First-principles data

With r2SCAN+rVV10, we obtain for the reaction Sb (second layer) + Si (top layer) → Sb (top layer) + Si (second layer) (direct exchange between the top two layers; the two bonded atoms swap places directly, with no adatom or vacancy to help) on clean Si(001)-2×1, strained by −3.0% in its plane (2.22 nm² cell) (remark: not checked against measurements) a ΔE$_{rxn}$ of -1.35 eV.

Calculations on substitutional Si on the Ti site in amorphous Ti$_{35}$Al$_{15}$N$_{50}$ (site average) with RPBE on r2SCAN geometries (remark: not checked against measurements; a learned potential made the glass) yield a substitution energy with bulk Si and bulk Ti as reference states of 2.28 eV.

With transition-state theory with Eckart tunneling on r2SCAN-D4//ωB97X-D3(BJ), we obtain for the gas-phase ligand exchange Pt(MeCp)(CH3)3 + SiH2Cl2 → Pt(MeCp)(CH3)2Cl + SiH2ClCH3 (remark: not checked against measurements; part of the path wasn't followed, so the barrier may be higher) a log10 of the high-pressure-limit rate constant (cm³ molecule⁻¹ s⁻¹) at 100 °C of -38.1, a log10 of the high-pressure-limit rate constant (cm³ molecule⁻¹ s⁻¹) at 200 °C of -33.4, a log10 of the high-pressure-limit rate constant (cm³ molecule⁻¹ s⁻¹) at 300 °C of -30.3 and a log10 of the high-pressure-limit rate constant (cm³ molecule⁻¹ s⁻¹) at 400 °C of -28.1.

With HSE06 (partly with r2SCAN force constants) + T-matrix and Boltzmann transport, we obtain for a Cd$_{\mathrm{C}}$ center in 3C-carborundum (F-43m) (net charge: +1, unpaired electrons: 3, free-carrier scattering omitted) (remark: the same calculation in r2SCAN missed its lab check on dopants that give free carriers; the defect's scattering is probably a little low; leaves out scattering by the defect's spin or reorientation; may not be converged in the phonon mesh; from a small supercell, whose images affect the defect strongly) a critical defect concentration for a 10% drop in κ$_{L}$ at 300 K of 3.4e+18 per cm³ and a critical defect concentration for a 50% drop in κ$_{L}$ at 300 K of 4.4e+19 per cm³.

Calculations on the gas-phase reaction SiMe3Cl → SiMe3 + Cl with r2SCAN-D4//PBE0-D3(BJ) yield a BDE at 298 K of 481.4 kJ/mol.

Calculations on an O atom (bonded to 1 In and 2 Ga; 2.94 Å from the defect) at an O vacancy holding one H (charge +1; as H on metal; the missing O was bonded to 3 Ga; nearest metals Ga at 1.8 Å, Ga at 2.0 Å, Ga at 2.1 Å, Ga at 2.8 Å and Ga at 3.4 Å) in amorphous In-Ga-Zn-O (In:Ga:Zn = 1:4:1) with LAK on r2SCAN geometries (remark: such values missed their lab check; a learned potential made the glass) yield a ¹⁷O quadrupolar coupling constant C_Q of 5.59 MHz.

Calculations on orthorhombic Sc$_{3}$Ni$_{2}$Si$_{3}$ (Cmcm) (r2SCAN-optimized geometry with lattice parameters a < b < c) with LAK yield a v$_{F}$ (Fermi-surface average) of 4.04 ×10⁵ m/s.

With ωB97M-V/SMD//B3LYP-D4, we obtain for the aqueous cleavage of the Si-N bond of Si(NH2)3-N(SiH3)2 (a cluster model of silicon nitride) by H3PO4 (3 further explicit waters, etchant at 1 mol/L, an alternative to the lowest path found, associative path) (remark: this method missed its lab check; rough, as a constrained structure stands in for a saddle; ωB97M-V's Si-N barriers are far below those from measured etch rates) an activation free energy at 25 °C (largest rise from the reactants or any earlier minimum) of 73.1 kJ/mol.